formula & symmetry & method & remark & result \\
\hline
cubic ordered Cd0.25Hg0.75Te & P-43m & PBEsol & doubtful & Voigt–Reuss–Hill shear modulus 11.15 GPa; Young's modulus (Voigt–Reuss–Hill average) 30.71 GPa; Voigt-Reuss-Hill Poisson ratio ν_VRH 0.378; longitudinal wave speed cL in a polycrystal 2.774 km/s; vt (polycrystal) 1.230 km/s; Debye characteristic temperature from elastic data 127.0 K \\
In3P2As & Cm & GFN1-xTB (tight binding) & - & Voigt–Reuss–Hill shear modulus 21.70 GPa; Young's modulus (Voigt–Reuss–Hill average) 58.36 GPa; Voigt-Reuss-Hill Poisson ratio ν_VRH 0.344; estimated Vickers hardness (empirical correlation) 3.277 GPa \\